First-principles data

The ligand transfer F* + SOCl2 → Cl* + SOFCl, which hands Cl to a top Si atom (originally bonded to 3 O and 1 F) on amorphous SiO$_2$ with 4.1 F/nm² (1.45 nm² cell) was studied in r²SCAN+rVV10 (remark: not checked against measurements; one patch of a glass that a learned potential made; the surface is metastable, as it has a lower form), where its adsorption energy of the reactant in the initial state, negative when bound equals -0.48 eV, its reaction energy from the separated reactants to the separated products equals 0.52 eV, its reaction energy from the separated reactants to the adsorbed products, before desorption equals 0.09 eV and its product desorption energy equals 0.43 eV.
The etch step (*Si)(*SiF)SiF2 + HCl(g) → (*Si)SiClF2 + *SiHF (HCl breaking the Si-Si chain bond; once the site has reacted with 1 F2) on (110) surface of silicon with every outermost atom terminated by a single fluorine atom (1.25 nm² cell) was studied in r²SCAN+rVV10 (remark: not checked against measurements), where its energy of adsorption before reaction (negative = favourable) equals -0.27 eV and its energy of reaction (infinitely separated reactants to product) equals -0.44 eV.
Within HSE06-D3(BJ)//r²SCAN+rVV10, the reaction N-H* + HfBr4 → N-HfBr3* + HBr (first ligand exchange) on β-Si$_3$N$_4$(0001) terminated with 6.0 NH$_2$ and 6.0 NH groups per nm² (1.50 nm² cell) (remark: not checked against measurements) is found to have a ΔE$_{ads}$ before reaction (negative if bound) of -1.49 eV.
The etch step (*Ge)(*GeH)GeBr2 + HBr(g) → (*Ge)GeBr3 + *GeH2 (HBr breaking the Ge-Ge chain bond; once the site has reacted with 1 HBr) on (110) surface of germanium with every outermost atom terminated by a single hydrogen atom (1.36 nm² cell) was studied in HSE06-D3(BJ)//r²SCAN+rVV10 (remark: not checked against measurements), where its energy of adsorption before reaction (negative = favourable) equals -0.29 eV.